At the PBE+D3(BJ) level, a neutral Ta monovacancy (site 2 of 2) in Ta3NbS8 (space group C2/m, #12) (24-atom cell, chemical potentials of the pure elements) shows a defect formation energy of 5.1 eV. According to SevenNet-l3i5 (machine-learned potential), a neutral Ti vacancy in ScTiCo4 (space group F-43m) (24-atom cell, from the pure elements) has a defect formation energy of 2.2 eV. According to PBEsol, a neutral Te vacancy (next to 1 Bi and 2 Sb) in a sheet of BiSbSeTe2 (20-atom cell, from the pure elements) has a defect formation energy of 1.4 eV. According to PBEsol, a neutral Ge monovacancy (site 5 of 6) in Ge3Si (space group P3m1, #156) (in the germanium-rich limit, using a cell of 32 atoms) (remark: doubtful) has a defect formation energy of 2.3 eV. According to PBE, a neutral F vacancy (next to 2 F and 4 Na) in Na3HfF8 (space group Cmcm) (24-atom cell, from the pure elements) has a defect formation energy of -0.4 eV. According to r²SCAN, a neutral In monovacancy in InGaO3 (space group R-3, #148) (40-atom cell, chemical potentials of the pure elements) has a defect formation energy of 8.7 eV. At the r²SCAN level, a neutral Zr monovacancy in C14 Laves phase ZrRu2 (in the ruthenium-rich limit, using a cell of 36 atoms) (remark: doubtful: it includes the strain energy of another functional's geometry) shows a defect formation energy of 2.3 eV. According to PBEsol, a neutral In-on-Al antisite in In2ScAlO6 (space group P-6m2) (40-atom cell, from the pure elements) (remark: doubtful) has a defect formation energy of 3.7 eV. At the RPBE level, a neutral Si monovacancy (site 5 of 6) in Ge4Si3 (space group Cm, #8) (in the germanium-rich limit, using a cell of 42 atoms) (remark: doubtful: it includes the strain energy of another functional's geometry) shows a defect formation energy of 1.9 eV. According to PBE+D3(BJ), a neutral S monovacancy (site 6 of 8) in Zr2WMoS8 (space group P3m1, #156) (36-atom cell, chemical potentials of the pure elements) has a defect formation energy of 2.7 eV. At the PBEsol level, a neutral Ba vacancy in rhombohedral BaTiO3 (space group R3m) (35-atom cell, from the pure elements) shows a defect formation energy of 9.1 eV. According to PBEsol, a neutral Ti vacancy (site 1 of 2) in Ti2SiGe (space group Pmmm) (32-atom cell, from the pure elements) (remark: doubtful: it includes the strain energy of another functional's geometry) has a defect formation energy of 2.1 eV. According to rev-vdW-DF2, a neutral W monovacancy in tungstenite (tungsten disulphide) (space group P6_3/mmc, #194) (in the sulfur-rich limit, using a cell of 24 atoms) has a defect formation energy of 3.3 eV. At the LDA level, a neutral As monovacancy (site 1 of 3) in In6PAs3Sb2 (space group P3m1, #156) (36-atom cell, chemical potentials of the pure elements) (remark: doubtful: it includes the strain energy of another functional's geometry) shows a defect formation energy of 0.6 eV. At the r²SCAN level, neutral H at an interstitial site in ScZn12 (space group C2/m, #12) (in the zinc-rich limit, using a cell of 26 atoms) (remark: doubtful: it includes the strain energy of another functional's geometry) shows a defect formation energy of 0.7 eV. According to PBE, a neutral As vacancy (site 4 of 6) in Ga4ScAlAs6 (space group Cm) (36-atom cell, from the pure elements) has a defect formation energy of 2.4 eV. At the rSCAN level, a neutral Ca vacancy in LiCaN (space group Pnma) (24-atom cell, from the pure elements) (remark: doubtful: it includes the strain energy of another functional's geometry) shows a defect formation energy of 4.5 eV. According to vdW-DF-cx, a neutral Zn vacancy in PbZnO2 (space group P4/nmm) (32-atom cell, from the pure elements) (remark: doubtful: it includes the strain energy of another functional's geometry) has a defect formation energy of 3.2 eV. At the vdW-DF2 level, a neutral Ag monovacancy in LaAgSb2 (space group P4/nmm, #129) (32-atom cell, chemical potentials of the pure elements) (remark: doubtful: it includes the strain energy of another functional's geometry) shows a defect formation energy of 0.1 eV. According to r2SCAN+SOC, a neutral Ag monovacancy in RbAgF3 (space group Pm-3m, #221) (35-atom cell, chemical potentials of the pure elements) (remark: doubtful: it includes the strain energy of another functional's geometry) has a defect formation energy of 2.1 eV. At the PBEsol level, neutral C at an interstitial site in ScTaB4 (space group Pmmm, #47) (24-atom cell, chemical potentials of the pure elements) shows a defect formation energy of 5.7 eV. According to WC, a neutral O vacancy (site 1 of 3) in Ta3VO8 (space group Cmmm) (24-atom cell, from the pure elements) (remark: doubtful: it includes the strain energy of another functional's geometry) has a defect formation energy of 6.3 eV. According to PET-OMat-S (machine-learned potential), a neutral Sb monovacancy (next to 1 Al and 3 In) in InAlSb2 (space group R3m, #160) (28-atom cell, chemical potentials of the pure elements) has a defect formation energy of 1.9 eV. According to optB88-vdW, a neutral Mo monovacancy in TaMoSe4 (space group P-6m2, #187) (referenced to the elemental phases, 24 atoms per supercell, biaxial ε∥ = -0.75% in (0001)) (remark: doubtful: it includes the strain energy of another functional's geometry) has a defect formation energy of 4.8 eV. According to r²SCAN, a neutral Te-on-Bi antisite in PtBiTe (space group P213) (24-atom cell, from the pure elements) has a defect formation energy of 0.3 eV. At the PBE+D4 level, a neutral Ga monovacancy in SC16 gallium(III) arsenide (in the gallium-rich limit, using a cell of 32 atoms) (remark: doubtful: it includes the strain energy of another functional's geometry) shows a defect formation energy of 2.2 eV. At the SevenNet-0 (machine-learned potential) level, a neutral O vacancy (site 3 of 6) in Hf3ZrO8 (space group Amm2) (24-atom cell, from the pure elements) shows a defect formation energy of 6.7 eV. At the rVV10 level, neutral Ar at an interstitial site in lautite (CuAsS) (space group Pnma, #62) (24-atom cell, chemical potentials of the pure elements) (remark: doubtful: it includes the strain energy of another functional's geometry) shows a defect formation energy of 3.7 eV. At the LDA level, a neutral O self-interstitial in YCdInO4 (space group R3m, #160) (28-atom cell, chemical potentials of the pure elements) shows a defect formation energy of 0.1 eV. According to WC, neutral Mo on the Al site in Mo6AlSi (space group Pm-3, #200) (32-atom cell, chemical potentials of the pure elements) (remark: doubtful: it includes the strain energy of another functional's geometry) has a defect formation energy of 2.1 eV. According to PBE+D3, neutral Si on the Mg site in ilmenite-type magnesium metasilicate (40-atom cell, chemical potentials of the pure elements) (remark: doubtful: it includes the strain energy of another functional's geometry) has a defect formation energy of 6.3 eV. At the r²SCAN level, neutral Sb on the Ga site (next to 1 N) in Ga2Al2N3Sb (space group Pm, #6) (32-atom cell, chemical potentials of the pure elements) shows a defect formation energy of 1.1 eV.